- adsorbate-free m-ZrO$_{2}$($\bar{1}$11), reaction Zr(CH3COO)2* + CH3COOH(g) → Zr(CH3COO)3* + H* (on O) at a top Zr atom (originally bonded to 6 O), in-plane supercell area: 1.33 nm2: RPBE//r²SCAN+rVV10 (remark: not checked against measurements; a state may be metastable) reaction energy of the ligand uptake step -0.60 eV
- clean (0001) facet of α-Al$_{2}$O$_{3}$, reaction AlCl3(N2H4)* + N2H4(g) → AlCl3(N2H4)2* at a top Al atom (originally bonded to 3 O), in-plane supercell area: 1.37 nm2: r²SCAN+rVV10 (remark: not checked against measurements; a state may be metastable) reaction energy of the ligand uptake step -2.34 eV
- sixfold-coordinated site on the α-AlF$_{3}$ (01$\bar{1}$2) surface, reaction Al(hfac)* + F* + Hhfac(g) → Al(hfac)2* + HF(g) at a top Al atom (originally bonded to 6 F), in-plane supercell area: 1.92 nm2: HSE06-D3(BJ)//r²SCAN+rVV10 (remark: not checked against measurements; a state may be metastable) reaction energy of the ligand uptake step 0.47 eV
- (001) surface of SnF$_{4}$, reaction Sn* + CO(g) → Sn(CO)* at a top Sn atom (originally bonded to 6 F), in-plane supercell area: 1.65 nm2: HSE06-D3(BJ)//r²SCAN+rVV10 (remark: not checked against measurements; a state may be metastable) reaction energy of the ligand uptake step 0.44 eV
- clean rutile SnO$_{2}$(110) surface, reaction Sn(tfac)3* + Htfac(g) → Sn(tfac)4* + H* (on O) (tfac = trifluoroacetylacetonate) at a top Sn atom (originally bonded to 5 O), in-plane supercell area: 1.29 nm2: RPBE//r²SCAN+rVV10 (remark: not checked against measurements; a state may be metastable; crowded by its periodic images; sensitive to the slab's thickness) reaction energy of the ligand uptake step 0.99 eV
- LaCl3(10-10), reaction La(OH)2* + Cl* + H2O(g) → La(OH)3* + HCl(g) at a top La atom (originally bonded to 8 Cl), 1.96 nm² cell: HSE06-D3(BJ)//r²SCAN+rVV10 (remark: not checked against measurements) reaction energy of the ligand uptake step 0.70 eV
- NiCl$_{2}$(10$\bar{1}$4) with one added NiCl$_{2}$ unit, reaction Ni* + Cl* + HBr(g) → NiBr* + HCl(g) at the added Ni atom (originally bonded to 4 Cl), in-plane supercell area: 1.44 nm2: RPBE//r²SCAN+rVV10 (remark: not checked against measurements; its electronic state is in doubt) reaction energy of the ligand uptake step -0.17 eV
- (10$\bar{1}$4) surface of MnCl$_{2}$, reaction Mn(acnac)* + Cl* + Hacnac(g) → Mn(acnac)2* + HCl(g) (acnac = 4-iminopent-2-en-2-olate) at a top Mn atom (originally bonded to 5 Cl), in-plane supercell area: 1.58 nm2: HSE06-D3(BJ)//r²SCAN+rVV10 (remark: not checked against measurements) reaction energy of the ligand uptake step 0.46 eV
- (111) surface of CaF$_{2}$, reaction Ca(C2H5)* + F* + Zn(C2H5)2(g) → Ca(C2H5)2* + ZnF(C2H5)(g) at a top Ca atom (originally bonded to 7 F), in-plane supercell area: 1.52 nm2: r²SCAN+rVV10 (remark: not checked against measurements) reaction energy of the ligand uptake step 2.03 eV